Computed values

InGaO<sub>3</sub> (Cmc2<sub>1</sub>, no. 36), uniaxial strain ∥ [100]: -1.5%; MACE-MPA-0+D3(BJ) (machine-learned potential) (remark: without LO-TO splitting); highest-frequency Γ mode without LO–TO splitting: 675 cm^-1
Sc<sub>2</sub>AuCu (Fm-3m, no. 225); AM05; volume per atom: 17.9 Å³/atom
TiGe<sub>3</sub>O<sub>8</sub> (C222, no. 21); r2SCAN; direction-averaged lattice contribution to the thermal conductivity at 300 K: 21.36 W/m-K; isotopically pure lattice thermal conductivity κ<sub>pure</sub> at 300 K, averaged over x, y and z: 21.80 W/m-K
WTaRuNi (Pmmm, no. 47); r2SCAN; intrinsic resistivity at 300 K: 14.2 μΩ-cm
SrIrRhSe6 (P312); HISS; near-Fermi-level density of states (DOS, window half-width ≈ 0.2 eV): 0.312 states/eV per atom
Fe<sub>2</sub>CoPd (Cmmm, no. 65); PBEsol+SOC; magnetic moment: 1.82 Bohr magnetons per atom
Cu<sub>2</sub>ZrP<sub>2</sub> (P-3m1, no. 164), uniaxial strain ∥ [0001]: +3%; r2SCAN; softest optical mode frequency at q = 0 (negative if unstable): 108.1 cm^-1
Nb<sub>7</sub>V (I4/mmm, no. 139); PBEsol; density: 8.577 g/cc; ⟨d<sub>NN</sub>⟩: 2.789 Å; lattice parameter a: 4.574 Å; c: 12.98 Å; mean bond length between the V site and its 8 nearest neighbours: 2.785 Å
AgAlSeS (Cc, no. 9); PBEsol; bulk modulus B<sub>0</sub>: 65 GPa
In<sub>3</sub>GaAl<sub>2</sub>Sb<sub>6</sub> (P3m1, no. 156); r2SCAN; volume per atom: 32.2 Å³/atom
CuAlSO (P2/m, no. 10); PBEsol; calculated E<sub>g</sub>: 0.38 eV
Ca<sub>6</sub>TiS<sub>8</sub> (Fm-3m, no. 225); r2SCAN; density: 2.550 g/cc; ⟨d<sub>NN</sub>⟩: 2.664 Å; lattice parameter a: 11.24 Å; mean bond length between the Ti site and its 6 nearest neighbours: 2.497 Å
SnSiGe<sub>4</sub>N<sub>8</sub> (Pm, no. 6); r2SCAN (remark: doubtful); m<sub>h</sub>* (harmonic average over directions): 4.524 m_e
SiGe (P6<sub>3</sub>mc, no. 186); LDA; calculated direct gap E<sub>g</sub>,dir: 0.900 eV
Nb2AsP (Pc), +5.4% shear strain between [100] and [010]; r2SCAN; softest optical mode frequency at q = 0 (negative if unstable): 139.8 cm^-1
Ba<sub>2</sub>SrNa (F-43m, no. 216); rev-vdW-DF2; enthalpy of formation: 0.08 eV per atom
BaBi<sub>2</sub>ZrO<sub>6</sub> (R-3, no. 148); r2SCAN; calculated E<sub>g</sub>: 3.10 eV
CuInSiS<sub>4</sub> (I-4, no. 82), +1% isotropic strain within the (001) plane; revM06; calculated E<sub>g</sub>: 4.40 eV
TiAuZnSn (Pmmm, no. 47); r2SCAN+SOC; calculated E<sub>g</sub>: 0.00 eV
Cs<sub>4</sub>BaSr<sub>3</sub>Bi<sub>4</sub> (I-42m, no. 121); PET-OMAD-S (machine-learned potential); volume per atom: 49.7 Å³/atom
NiAu<sub>2</sub>F<sub>8</sub> (C2/m, no. 12); HSE06; magnetic moment: 0.18 Bohr magnetons per atom
NiAs-type SnCu (P63/mmc), +1.2% biaxial strain in the (10-10) plane; HSE03 (remark: doubtful: the k-mesh, or the interpolation on it, may be too coarse); near-Fermi-level density of states (DOS, window half-width ≈ 0.2 eV): 0.289 states/eV per atom; average v<sub>F</sub>: 12.60 10⁵ m/s
InGaAl3As5 (R3m); r2SCAN+rVV10; average electron effective mass: 0.10 m_e
Al4TeSeS2 (R3m), at 1 GPa; GW (G0W0@r2SCAN); calculated direct gap E<sub>g</sub>,dir: 2.543 eV